* Mo4S7Te (space group Cm, monoclinic), neutral vacant Mo site (Va(Mo)) (site 2 of 4), 24-atom simulation cell: HLE16 theoretical widest gap near the Fermi level 0.361 eV, theoretical gap between filled and empty levels 0.361 eV
* Ga6AlP3As4 (space group Cm, monoclinic), neutral vacant As site (Va(As)) (site 1 of 4), 42-atom simulation cell: r²SCAN (remark: doubtful) net spin moment of the cell 0.333 μB, largest spin moment on one atom 0.053 μB
* NbSe2Cl2 (space group P-1, triclinic), 2D form, 2L: rev-vdW-DF2 theoretical smallest direct gap 0.937 eV
* Y2SnTe4 (space group C2/m, monoclinic), (001) facet, slab thickness = 20.3 Å: HSE12s+SOC electron affinity 4.44 eV
* Ti8C3N4 (space group C2/m), P substituting for C (site 2 of 2), 1 in 6: MACE-MPA-0 (machine-learned potential) substitution energy 1.27 eV
* ZnCrPO5 (space group P-1): PBEsol+DMFT largest lasting moment of a d shell in the paramagnet 2.916 μB, largest instantaneous moment of a d shell 3.047 μB
* γ-titanium monoaluminide, Ru substitutional on Ti (Ru(Ti)), 25% Ru doping: r2SCAN-L density of states within about 0.4 eV of the Fermi level 0.797 states/eV per atom
* UIr2Ge2 (space group P4/nmm, tetragonal), (100) facet, slab thickness = 6.2 Å: DFT-LDA (remark: not the ground state; doubtful: the result may have an error that comes from the set-up or the analysis) largest spin moment on one atom 1.949 μB
* Co2Ag (space group P-3m1), (10-10) surface, 6.8 Å film: SevenNet-0 (machine-learned potential) surface energy 1.19 J/m2
* ScZrIn (space group P63/mmc), (10-10) surface, 13.0 Å film: vdW-DF2 (remark: doubtful: it includes the strain energy of another functional's geometry) surface energy 1.08 J/m2
* Ca2AgCu3Sn4 (space group P-4m2, tetragonal): r²SCAN lattice constant a 4.414 Å, lattice constant c 11.17 Å
* AgBiSnS4 (space group Imma, orthorhombic), Ti substitutional on Sn (Ti(Sn)), 1 out of 4: r²SCAN lattice constant a 7.658 Å, lattice constant b 7.899 Å, lattice constant c 11.17 Å, mean distance from the doped site to its 6 nearest neighbours 2.486 Å, change in volume per atom -2.045 %